Calculated properties

r²SCAN predicts that Sc3Zr2TiCo6 in Cmmm (+1.2% (001) biaxial strain) (remark: doubtful; without LO-TO splitting) has a highest zone-center phonon frequency of 289 cm⁻¹.
rigid-ion Morse (force field) predicts that spinel Ni2GeO4 (at 8 GPa) (remark: without LO-TO splitting) has a highest zone-center phonon frequency of 936 cm⁻¹.